DFT results

With r²SCAN+D3(BJ)-ATM, we obtain for a neutral Zn-on-Zr antisite in ZrAgZn2 in P4/mmm (32-atom cell, from the pure elements) a ΔE$_f$ of 0.75 eV.